Simulation summary

At the harmonic transition-state theory on optB88-vdW//rev-vdW-DF2 level, the reaction SiIN(C(CH<sub>3</sub>)(NCH(CH<sub>3</sub>)<sub>2</sub>))(CH(CH<sub>3</sub>)<sub>2</sub>)* → SiN(C(CH<sub>3</sub>)(NCH(CH<sub>3</sub>)<sub>2</sub>))(CH(CH<sub>3</sub>)<sub>2</sub>)* + I* on Ni/Si-terminated NiSi(010) (axes b < a < c) (remark: the same calculation in rev-vdW-DF2 missed its lab check on barriers; the surface itself rearranges) shows a log10 of the backward rate constant in site⁻¹ s⁻¹ at 300 °C and unit coverages of 7.3. According to harmonic transition-state theory on optB88-vdW//rev-vdW-DF2, the reaction Al(N(CH3)2)(EtCp)* → Al(EtCp)* + N(CH3)2* on Al/Ru-terminated RuAl(110) (remark: the same calculation in rev-vdW-DF2 missed its lab check on barriers) has a log10 of the backward rate constant in site⁻¹ s⁻¹ at 300 °C and unit coverages of 7.8. According to harmonic transition-state theory on optB88-vdW//rev-vdW-DF2, the reaction Cu(hfac)(cod)* → Cu(cyclo[CH2CH2CHCHCH2CHCHCH])(hfac)* + H* on Al/Cu-terminated θ-CuAl2(101) (cod: 1,5-cyclooctadiene, hfac: hexafluoroacetylacetonate) (remark: the same calculation in rev-vdW-DF2 missed its lab check on barriers; a bond is so stretched that an adsorbate may be little more than its pieces; it probably has a faster way to split; further bonds break past the saddle) has a log10 of the backward rate constant in site⁻¹ s⁻¹ at 300 °C and unit coverages of 3.4. According to harmonic transition-state theory on optB88-vdW//rev-vdW-DF2, the surface reaction CH<sub>3</sub>OH_ads → CH<sub>2</sub>OH_ads + H_ads on Ru(10-15) with 5.9 × 10¹⁴ cm⁻² of preadsorbed C<sub>2</sub>H<sub>5</sub> (simulation cell of 1.35 nm² in the surface plane) (remark: the same calculation in rev-vdW-DF2 missed its lab check on clean surfaces' barriers; the layer rearranges into a higher form than its reference, and a lower one may exist; the layer rearranges into a lower form than its reference; the layer has a lower arrangement that the search missed; the barrier may be too high, as the path starts above the reactants' lowest state; the search may have missed a lower arrangement of the layer) has a log10 of the backward rate constant in site⁻¹ s⁻¹ at 300 °C and unit coverages of 4.0. According to harmonic transition-state theory on RPBE//rev-vdW-DF2, the elementary step AlH<sub>3</sub>Cl* + * → AlH<sub>2</sub>Cl* + H* on Mo(110) (remark: the path may not begin at the reactant's pose; no saddle was found on the path) has a log10 of the backward rate constant in site⁻¹ s⁻¹ at 300 °C and unit coverages of 5.1. At the harmonic transition-state theory on r2SCAN+rVV10//rev-vdW-DF2 level, Si<sub>2</sub>H<sub>6</sub>* → SiH<sub>3</sub>SiH<sub>2</sub>* + H* on CoSi(100) (Co/Si-terminated) with 2.6 nm⁻² of preadsorbed acetylacetonate (1.56 nm² cell, acac: acetylacetonate) (remark: the same calculation in rev-vdW-DF2 missed its lab check on clean surfaces' barriers; the slab's lower magnetic state isn't used) shows a log10 of the backward rate constant in site⁻¹ s⁻¹ at 300 °C and unit coverages of 7.3 and a log10 of the reactive uptake coefficient at 300 °C, excluding site blocking by the layer of -0.1.